PBE+U gives Eu2Fe15Ga2C3 (space group R-3m) a largest atomic spin magnetic moment of 6.680 μB.
HSE06 gives CrNiBa2O6 (space group P4/mmm) a largest atomic spin magnetic moment of 0.848 μB.